1. amorphous SiO₂ with 4.1 OH/nm², bis(ethylcyclopentadienyl)ruthenium adsorbed on a full inhibitor layer of (3-aminopropyl)triethoxysilane (bound by APTES + H* → SiC7H18NO2* + C2H6O; 1.4 per nm²), less one molecule per cell,, 1.45 nm² cell, gas at 10 Pa: transition-state theory on rev-vdW-DF2//r²SCAN+rVV10 (remark: not checked against measurements; one patch of a glass that a learned potential made; the slab has a lower form; with estimated vibrations) log10 of the equilibrium fractional coverage of the molecular (non-dissociated) precursor state at 250 °C, ignoring its reactions -4.8